Calculated properties

[r²SCAN] Cs(H3PO4)(H2PO4) in No. 14: minimum hydrogen–oxygen bond distance d_min = 1.01 Å, minimum phosphorus–oxygen bond distance d_min = 1.51 Å, minimum cesium–oxygen bond distance d_min = 3.19 Å
[r²SCAN] MoCrGaC in No. 187: calculated band gap Eg = 0.00 eV